Computed values

## zinc-blende indium(III) phosphide, H_i, q = +1
r2SCAN + T-matrix results
remark: not checked against measurements; the defect's scattering is probably a little low; a charged defect's resonance can depend on the cell's size; rough, as an atom is too loosely held to be harmonic
first (lowest) phonon-scattering resonance frequency, from phase shifts, whether sharp or broad: 1.4 THz

## w-aluminum nitride, Pt_Al, net charge: +1, number of unpaired electrons: 2
PBEsol (partly with r2SCAN force constants) + T-matrix results
remark: not checked against measurements; the defect's scattering is probably a little low; a charged defect's resonance can depend on the cell's size; leaves out scattering by the defect's spin or reorientation
first (lowest) phonon-scattering resonance frequency, from phase shifts, whether sharp or broad: 2.1 THz

## 4H-silicon carbide, Ta_C, 4H structure, tantalum shifted off the quasicubic carbon site to an interstitial-like position next to the vacancy, charge state +3
PBEsol (partly with r2SCAN force constants) + T-matrix results
remark: not checked against measurements; the defect's scattering is probably a little low; a charged defect's resonance can depend on the cell's size; from a small supercell, whose images affect the defect strongly
first (lowest) phonon-scattering resonance frequency, from phase shifts, whether sharp or broad: 3.3 THz

## zinc-blende ZnSe (space group F-43m, no. 216), H_i, q = +1
r2SCAN + T-matrix results
remark: not checked against measurements; the defect's scattering is probably a little low; a charged defect's resonance can depend on the cell's size; rough, as an atom is too loosely held to be harmonic
first (lowest) phonon-scattering resonance frequency, from phase shifts, whether sharp or broad: 2.9 THz

## magnesia (space group Fm-3m, no. 225), Br_O, q = +1
PBEsol (partly with r2SCAN force constants) + T-matrix results
remark: not checked against measurements; the defect's scattering is probably a little low; a charged defect's resonance can depend on the cell's size
first (lowest) phonon-scattering resonance frequency, from phase shifts, whether sharp or broad: 5.0 THz

## wurtzite zinc(II) oxide, Er_Zn, q = +1
PBEsol (partly with r2SCAN force constants) + T-matrix results
remark: not checked against measurements; the defect's scattering is probably a little low; a charged defect's resonance can depend on the cell's size
first (lowest) phonon-scattering resonance frequency, from phase shifts, whether sharp or broad: 1.4 THz

## wurtzite GaN (space group P63mc), interstitial O, neutral
r2SCAN + T-matrix results
remark: not checked against measurements; rough, as an atom is too loosely held to be harmonic
first (lowest) phonon-scattering resonance frequency, from phase shifts, whether sharp or broad: 2.9 THz

## beta-gallium(III) oxide (space group C2/m, no. 12), Er_Ga, neutral defect on the octahedrally coordinated Ga site
PBEsol (partly with r2SCAN force constants) + T-matrix results
remark: not checked against measurements
first (lowest) phonon-scattering resonance frequency, from phase shifts, whether sharp or broad: 1.9 THz